Simulation summary

## tetragonal MgCdO<sub>2</sub> (magnesium cadmium oxide) [P4/nmm]
LDA results
directional harmonic mean hole mass ⟨1/m<sub>h</sub>*⟩⁻¹: 0.699 m_e

## InGa<sub>5</sub>Te<sub>6</sub> (indium gallium telluride), atomically thin sheet, isotropic in-plane strain of +1.2%
r2SCAN+D3(BJ) results
directional harmonic mean hole mass ⟨1/m<sub>h</sub>*⟩⁻¹: 0.395 m_e